Calculated properties

low-density amorphous structure of InGaZnO4 at 4.75 grams per cubic centimetre, In atom (bonded to 5 O; 3.65 Å from the defect) at interstitial H (charge -1; as a hydroxyl; nearest metals Ga at 2.4 Å, Ga at 2.5 Å, Zn at 2.5 Å, Zn at 3.2 Å and In at 3.4 Å); DFT-r2SCAN (remark: not checked against measurements; a learned potential made the glass; metals trap two of the electrons, and in HSE06 such forms are almost never as stable as charge +1; includes a lasting rearrangement of the glass; without the cell's charged background, about 0.2 eV higher per unit of positive charge; with the core hole its sign may differ); initial-state In 1s core-level shift (CLS) from the mean In binding energy in the defect-free film: 0.23 eV; defect-induced initial-state shift in the In 1s binding energy of the same atom: 0.13 eV